compound, symmetry, system, functional, V/N [Å³ per atom]
orthorhombic WMo3S6Te2, "Imm2, #44", -, PET-OMAD-S+D3(BJ) (machine-learned potential), 18
tetragonal Co2GaSn, "P4/mmm, #123", -, PBE, 14
monoclinic WSSe, "Cm, #8", +1.5% uniaxial deformation along [010], GFN1-xTB (tight binding), 18
monoclinic Co4HfZrSi4, "C2/m, #12", "biaxial ε∥ = -0.75%, (100) plane", PBE, 13